1. C1 F7 Ti1 [P2_1/c, No. 14]: r²SCAN+U+rVV10 density 2.94 g/cm3, energy relative to competing phases 33 meV per atom
2. Bi3 Cs5 Ni1 [Cmcm, No. 63], NM calculation: r2SCAN meta-GGA ΔH_f -0.30 eV per atom
3. Ca4 Si2 Sr1 [P2_1/m, No. 11]: r2SCAN meta-GGA (remark: the magnetic order is undecided) net spin moment 0.06 μB/atom
4. Al1 Au6 P3 [C2, No. 5], NM calculation: r²SCAN+rVV10 theoretical band gap 0.00 eV
5. Al1 Fe2 O4 [Imma, No. 74]: r²SCAN+U bulk elastic modulus 204 GPa
6. Cr1 Cu1 Fe1 Pt1 W4 [Pbcm, No. 57]: r2SCAN meta-GGA (remark: the magnetic order is undecided) largest atomic magnetic moment 3.16 Bohr magnetons, magnetization 0.11 T, Fermi-level spin polarization magnitude 12 %
7. Al1 B1 N2 [P2_1/c, No. 14]: r2SCAN meta-GGA ΔH_f -1.34 eV per atom
8. Ba1 Mo1 Se6 Sr2 [Pca2_1, No. 29]: r2SCAN meta-GGA volume 29.3 Å^3/atom
9. C16 Fe1 Ti15 [Im-3m, No. 229], double counting: fixed, bands: pbesol, kelvin: 600: PBEsol+DMFT at 600 K with a fixed double counting, paramagnetic E_g (DMFT, paramagnetic) 0.0 eV, DMFT mass renormalization 1.86, linear specific-heat coefficient γ (DMFT, per f.u.) 71.5 mJ/(mol K²), max. long-lived local moment m_z (DMFT, PM phase) 1.26 Bohr magnetons, largest equal-time local moment along one axis in DMFT 2.00 Bohr magnetons
10. La1 O6 Sr2 Ta1 [P1, No. 1]: r2SCAN meta-GGA volume 15.0 Å^3/atom
11. NiAl3O6 [P1]: r2SCAN meta-GGA (remark: the magnetic order is undecided) net spin moment 0.10 μB/atom
12. Co2 In1 Ti1 [Fm-3m, No. 225], (110) facet: r2SCAN meta-GGA work function φ 4.53 eV
13. MnPd5Pt3 [P31m]: r2SCAN meta-GGA largest atomic magnetic moment 4.17 Bohr magnetons, magnetization 0.52 T, Fermi-level spin polarization magnitude 2 %, E(lowest non-FM order) − E(FM) 24 meV per magnetic atom
14. Cr1 Mo1 Ti2 [P4/nmm, No. 129]: r2SCAN meta-GGA density 6.42 g/cm3, energy relative to competing phases 85 meV per atom, atomisation energy per atom 4.60 eV per atom, total DOS at the Fermi energy 1.06 per eV per atom
15. Ga1 S5 Sn1 Ta1 [P3m1, No. 156]: r²SCAN+rVV10 volume 20.6 Å^3/atom
16. Ir1 O3 V1 [Pm, No. 6]: r²SCAN+U (remark: the magnetic order is undecided) net spin moment 0.21 μB/atom